| Crystal | Space group | Functional | Enthalpy of formation [eV/atom] |
|---|---|---|---|
| NbTa₇ | No. 123 | PET-OMat-S (machine-learned potential) | 0.00 |